ordered AgBr₀.₂I₀.₈ in I4/mmm, (110) plane strained biaxially by -1% by GGA-PBEsol → mean electronic dielectric constant ε_∞ 7.969, static refractive index n(0) averaged over directions 2.823
stannite Cu₂MnSnSe₄, (001) plane strained biaxially by +2% by PBEsol+DMFT → largest screened d-shell local moment in the paramagnetic phase 4.499 μB, instantaneous d-shell moment (maximum over sites) 4.543 μB
Cd₂HgSeTe₂ in Imm2 by PET-OMAD-S (machine-learned potential) → volume 32.3 Å3/atom
Y2SSe2 in Immm, -3% biaxial strain in the (100) plane by PET-OMAD-S (machine-learned potential) → volume 25.4 Å3/atom
NaLiRaSnSe₄ in I-4 by HSE (remark: doubtful: it includes the strain energy of another functional's geometry) → mixing energy relative to Li₂RaSnSe₄ and Na₂RaSnSe₄ in the I-42m structure -8.701 meV/atom
ordered BaS₀.₈Se₀.₂ in C2/m by AM05 → calculated lowest direct bandgap 2.244 eV
ordered Ta₀.₅Nb₀.₅ in Fd-3m by LDA (VWN) → near-Fermi-level density of states (DOS, window half-width ≈ 0.2 eV) 1.422 states/eV per atom, average v_F 5.400 10⁵ m/s
CsPN₂ in Fd-3m by PBEsol0 → calculated lowest direct bandgap 5.017 eV